Calculated properties

At the r2SCAN+U level, CaNbWO6 [Pc, no. 7] shows a mean spins with what they induce (W) of 1 μB. According to r2SCAN+rVV10, RbAgRuBr6 [C2, no. 5] has a mean spins with what they induce (Ru) of 2 μB.